DFT results

Crystal & Space group & Method & Remark & Computed band gap [eV] \\
\hline
SnBeP2 & #122 & HSE & - & 1.6 \\
LaCuO3 & R-3c & GGA-PBEsol & - & 0.0 \\
HoBiS3 & R3c & HSE & 4f levels left out & 2.5 \\
Th2N2Te & #139 & HSE & - & 2.3 \\